At the r2SCAN level, LaPtP (lanthanum platinum phosphide) [No. 194] shows a volume per atom of 21.2 Å3/atom.